{"compound": "VNO2F6", "space_group": "Cmmm", "system": "under an applied pressure of 2 GPa", "method": "HSE06+D3", "d_max from N to its first coordination shell [Å]": 1.120, "relative volume variation [%]": -9.017}
{"compound": "C14H16Cl2N2O6", "space_group": "P-1", "method": "r2SCAN+D3(BJ)", "d_max from N to its first coordination shell [Å]": 1.019}
{"compound": "C18H8N4Te2", "space_group": "C2/m", "system": "+2% biaxial strain in the (001) plane", "method": "r2SCAN+D3(BJ)", "d_max from N to its first coordination shell [Å]": 1.364, "ε_zz (z normal to the (001) plane) [%]": -0.744}
{"compound": "C6H18N8O6S2", "space_group": "P-1", "system": "-3.6% biaxial strain parallel to (001)", "method": "HSE06+D3", "d_max from N to its first coordination shell [Å]": 1.020, "ε_zz (z normal to the (001) plane) [%]": 2.880}
{"compound": "GaAl6NAs6", "space_group": "Cm", "system": "ε_[100] = -2.4%, uniaxial", "method": "r²SCAN", "d_max from N to its first coordination shell [Å]": 2.165, "average transverse strain [%]": 0.768}
{"compound": "C4H3Cl2NS", "space_group": "P21/c", "system": "under an applied pressure of 3 GPa", "method": "r2SCAN+D3(BJ)", "d_max from N to its first coordination shell [Å]": 1.365, "relative volume variation [%]": -14.61}
{"compound": "chromium tungsten nitride (CrWN2)", "space_group": "Cm", "system": "-0.75% biaxial strain parallel to (001)", "method": "GGA-PBEsol", "d_max from N to its first coordination shell [Å]": 2.123, "ε_zz (z normal to the (001) plane) [%]": 0.485}
{"compound": "zirconium aluminum nitride (Zr3AlN)", "space_group": "Cmcm", "system": "ε_[010] = +1%, uniaxial", "method": "r²SCAN", "d_max from N to its first coordination shell [Å]": 2.303, "average transverse strain [%]": -0.251}
{"compound": "C5H10N2O5", "space_group": "C2/c", "system": "at 0.5 GPa", "method": "rVV10", "d_max from N to its first coordination shell [Å]": 1.027, "relative volume variation [%]": -2.591}
{"compound": "La4N2O3", "space_group": "C2/m", "system": "+1.6% biaxial strain in the (001) plane", "method": "HSE", "d_max from N to its first coordination shell [Å]": 2.369, "ε_zz (z normal to the (001) plane) [%]": -1.547}
{"compound": "C10H8BCl2N2", "space_group": "P-1", "system": "under an applied pressure of 4 GPa", "method": "HSE06+D3", "d_max from N to its first coordination shell [Å]": 1.504, "relative volume variation [%]": -17.00}
{"compound": "C6H4ClNO", "space_group": "P21", "system": "-2% biaxial strain parallel to (100)", "method": "r2SCAN+D3(BJ)", "d_max from N to its first coordination shell [Å]": 1.220, "ε_zz (z normal to the (100) plane) [%]": 1.417}
{"compound": "C4H4N8O2", "space_group": "P21/c", "system": "ε_[001] = -1.2%, uniaxial", "method": "HSE06+D3", "d_max from N to its first coordination shell [Å]": 1.407, "average transverse strain [%]": 0.487}
{"compound": "C2H7N3O2", "space_group": "P-1", "system": "under an applied pressure of 2 GPa", "method": "HSE06+D3", "d_max from N to its first coordination shell [Å]": 1.442, "relative volume variation [%]": -6.871}
{"compound": "HfMoWN3", "space_group": "Imm2", "system": "at 5 GPa", "method": "r²SCAN", "d_max from N to its first coordination shell [Å]": 2.119, "relative volume variation [%]": -1.748}
{"compound": "CH3SiNO", "space_group": "Pnma", "system": "+1% biaxial strain parallel to (001)", "method": "HSE06+D3", "d_max from N to its first coordination shell [Å]": 1.192, "ε_zz (z normal to the (001) plane) [%]": -2.058}
{"compound": "C12H10Cl2HgN2O4", "space_group": "P-1", "system": "under an applied pressure of 1 GPa", "method": "HSE06+D3", "d_max from N to its first coordination shell [Å]": 1.333, "relative volume variation [%]": -6.744}
{"compound": "tantalum niobium nitride (TaNb2N3)", "space_group": "Immm", "system": "under an applied pressure of 1.5 GPa", "method": "r²SCAN", "d_max from N to its first coordination shell [Å]": 2.279, "relative volume variation [%]": -0.487}
{"compound": "Ta3N5", "space_group": "Cmcm", "system": "-1.5% uniaxial strain along [100]", "method": "r²SCAN", "d_max from N to its first coordination shell [Å]": 2.268, "average transverse strain [%]": 0.542}
{"compound": "ordered Sn0.5Si0.5N", "space_group": "Ima2", "system": "under an applied pressure of 20 GPa", "method": "r²SCAN", "d_max from N to its first coordination shell [Å]": 1.733, "relative volume variation [%]": -10.63}
{"compound": "Si4H8N2S2", "space_group": "C2/c", "system": "-2% biaxial strain in the (100) plane", "method": "r2SCAN+rVV10", "d_max from N to its first coordination shell [Å]": 1.468, "ε_zz (z normal to the (100) plane) [%]": 1.457}
{"compound": "C14H14N4O4", "space_group": "P-1", "system": "+1.5% biaxial strain parallel to (100)", "method": "HSE06+D3", "d_max from N to its first coordination shell [Å]": 1.415}
{"compound": "C6H12N2O4", "space_group": "P-1", "method": "HSE06+D3", "d_max from N to its first coordination shell [Å]": 1.053}
{"compound": "C6H6N4O2", "space_group": "P-1", "system": "+1% biaxial strain parallel to (100)", "method": "r2SCAN+D3(BJ)", "d_max from N to its first coordination shell [Å]": 1.338, "ε_zz (z normal to the (100) plane) [%]": -0.649}
{"compound": "In12C2P3N", "space_group": "P1", "method": "r²SCAN", "d_max from N to its first coordination shell [Å]": 2.527}
{"compound": "C6H6N2O2", "space_group": "Pna21", "system": "under an applied pressure of 4 GPa", "method": "HSE06+D3", "d_max from N to its first coordination shell [Å]": 1.345, "relative volume variation [%]": -14.86}
{"compound": "aluminum gallium nitride (AlGa2N3)", "space_group": "Cmc21", "method": "GGA-PBEsol", "d_max from N to its first coordination shell [Å]": 1.955}
{"compound": "Hf3GeN", "space_group": "Cmcm", "system": "+0.8% biaxial strain parallel to (100)", "method": "r²SCAN", "d_max from N to its first coordination shell [Å]": 2.281, "ε_zz (z normal to the (100) plane) [%]": -0.788}
{"compound": "hafnium zirconium vanadium nitride (HfZr2VN4)", "space_group": "Cm", "system": "ε_[100] = +1.5%, uniaxial", "method": "GGA-PBEsol", "d_max from N to its first coordination shell [Å]": 2.306, "average transverse strain [%]": -0.399}
{"compound": "C28H14Cl2N4", "space_group": "P-1", "system": "+2.25% biaxial strain parallel to (001)", "method": "r2SCAN+D3(BJ)", "d_max from N to its first coordination shell [Å]": 1.322, "ε_zz (z normal to the (001) plane) [%]": -1.943}
{"compound": "Ga2BN3", "space_group": "Imm2", "method": "r²SCAN", "d_max from N to its first coordination shell [Å]": 1.940}
{"compound": "Ca4N2Se", "space_group": "Cmcm", "system": "under an applied pressure of 10 GPa", "method": "HSE", "d_max from N to its first coordination shell [Å]": 2.527, "relative volume variation [%]": -11.08}